Simulation summary

Compound & Space group & Functional & Remark & Result & expt. \\
\hline
Ba$_2$CuSn$_3$ & Fmmm & r2SCAN meta-GGA & metallic, and in good metals electrons carry most of the heat & B/G ratio 1.46; v$_l$ 3.69 km/s; transverse acoustic velocity 2.21 km/s; mean sound velocity v$_m$ 2.44 km/s; Debye temp. 227 K; glass limit of κ$_{lat}$ 0.44 W m⁻¹ K⁻¹ & - \\
Cu10ZnFe4Sn5S20 & I-42m & r2SCAN meta-GGA & - & K$_0$ 77 GPa & - \\
CsK$_3$Tl$_2$Cl$_6$ & C2/m & r2SCAN+rVV10 & - & average electron effective mass 1.10 m0 & - \\
PbMgF$_4$ & Cmc2$_1$ & r2SCAN shifted to the HSE06 gap + spin-orbit coupling & - & static refractive index n(0) 1.68; optical dielectric constant 2.81; refractive index at 589 nm 1.70; optical birefringence (λ → ∞) 0.032; birefringence value (Δn) at λ = 589 nm 0.034; constringence 40 & - \\
C$_{12}$H$_8$FeN$_4$S$_2$ & C2/c & r2SCAN+rVV10 & - & elastic stiffness C11 22.4 GPa; elastic stiffness C12 5.1 GPa; elastic stiffness C13 21.0 GPa; elastic stiffness C22 217 GPa; elastic stiffness C23 7.5 GPa; elastic stiffness C33 51.3 GPa & - \\
CuPS$_3$ & C2/m & r2SCAN meta-GGA & - & heat of formation -0.24 eV atom⁻¹ & - \\
Mg$_3$Rh$_3$Bi & R-3m & r2SCAN meta-GGA & - & shortest Mg–Rh bond length 2.70 Å; shortest Rh–Bi bond length 2.72 Å & - \\
rutile MgF2 & P42/mnm & r2SCAN meta-GGA & - & B/G ratio 1.90; v$_l$ 7.49 km/s; transverse acoustic velocity 4.16 km/s; mean sound velocity v$_m$ 4.64 km/s; Debye temp. 624 K; glass limit of κ$_{lat}$ 1.8 W m⁻¹ K⁻¹ & longitudinal speed of sound = 7.4 km/s (rutile, polycrystal), transverse speed of sound = 4.14 km/s (rutile, polycrystal), Debye temperature = 535 K (tetragonal, single crystal) \\